Computed values

strontium pyrotantalate (Sr$_{2}$Ta$_{2}$O$_{7}$) (C2/m, monoclinic), substitutional Cl impurity at the O site (Cl$_{O}$) (3-fold site), 1/21 substitution
functional: GGA-PBEsol
remark: doubtful: differences from other cells or methods may come from unequal k-meshes, smearings or other settings
largest spin moment on one atom: 0.210 μB

Sc$_{2}$CrF$_{8}$ (C2/m, monoclinic), (1 1 0) face, 15.3 Å slab
functional: HSE
largest spin moment on one atom: 3.321 μB